Calculated properties

r2SCAN+rVV10 with PBEsol's Born charges and ε∞ gives perovskite-structured SrTiO3 ((111) film at -2% biaxial strain, space group P-1, pseudocubic axes a ≤ b ≤ c, single domain at 0 K and fixed strain) (remark: this method missed its lab check; functionals disagree over twofold along one direction; omits the quantum motion that keeps real SrTiO3 non-polar) a lowest principal static permittivity of 195, a middle principal static permittivity of 225 and a highest principal static permittivity of 458. r2SCAN+rVV10 with PBEsol's Born charges and ε∞ gives Sr5Ti4O13 in the Ruddlesden-Popper structure ((001) film at -1% biaxial strain, space group Ccce, the ideal Ruddlesden-Popper cell's axes a ≤ b, single domain at 0 K and fixed strain) (remark: this method missed its lab check) a lowest principal static permittivity of 57.0, a middle principal static permittivity of 144 and a highest principal static permittivity of 146. PBEsol gives TiO2 in the rutile structure with Ge occupying 1 of the Ti sites in 8 formula units ((101) film clamped to the lattice of MoO2, space group P1, the ideal rutile cell's axes, single domain at 0 K and fixed strain) (remark: the same calculation in r2SCAN+rVV10 missed its lab check; the cell is polar, so this may be a frozen ferroelectric's response; undoped rutile TiO2 comes out much too soft) a lowest principal static permittivity of 56.0, a middle principal static permittivity of 99.9 and a highest principal static permittivity of 133. PBEsol gives anatase TiO2 with 2 Ti replaced by W and 1 Ti vacancy per 8 f.u. (lowest arrangement found, stress-free, space group P2, the ideal anatase cell's axes a ≤ b, single domain at 0 K and fixed strain) (remark: the same calculation in r2SCAN+rVV10 missed its lab check; the cell is polar, so this may be a frozen ferroelectric's response) a lowest principal static permittivity of 17.9, a middle principal static permittivity of 44.9 and a highest principal static permittivity of 66.2.